First-principles data

Calculations on thermal ALD of Rh on Rh(211) from [RhCl(PF3)2]2, then H2 (doses: 10 Pa for 2 s then 100 Pa for 10 s, with 5 s purges) with a mean-field microkinetic model on optB88-vdW//rev-vdW-DF2 (worse than guessing on published processes) (remark: this model missed its lab check; every site acts as a step edge in the model; near this end, growth may be false, as it's under a layer whose volatility is assumed) yield a lowest temperature of the ALD window (scanned from 50 to 400 °C) of 50 °C.